A15 Ta3Au (space group Pm-3n), -1% biaxial strain in the (111) plane | r2SCAN | density of states within about 0.2 eV of the Fermi level: 1.358 states/eV per atom | energy relative to the unstrained cell: 2.159 meV/atom | mean in-plane stress, positive in tension: -2.097 GPa